Simulation summary

LAK on r²SCAN geometries run on InGaZnO4 (amorphous, low density, 4.75 g/cm³), Ga atom (bonded to 4 O; 3.17 Å from the defect) at interstitial H (charge -1; as H on metal; nearest metals Ga at 1.5 Å, In at 3.0 Å, Ga at 3.2 Å, Ga at 3.4 Å and Ga at 3.5 Å) (remark: such values missed their lab check; a learned potential made the glass; usually not the lowest form at this charge) finished: ⁷¹Ga NMR quadrupolar coupling parameter C_Q = 23.4 MHz
LAK on r²SCAN geometries run on non-crystalline In–Ga–Zn oxide with [In]:[Ga]:[Zn] = 1:3:2, Ga atom (bonded to 4 O; 3.84 Å from the defect) at an O vacancy (charge +2; the missing O was bonded to 2 Ga and 1 Zn; nearest metals Ga at 2.3 Å, Zn at 2.7 Å, Ga at 3.2 Å, Ga at 3.4 Å and Zn at 3.5 Å) (remark: such values missed their lab check; a learned potential made the glass) finished: ⁷¹Ga NMR quadrupolar coupling parameter C_Q = -14.1 MHz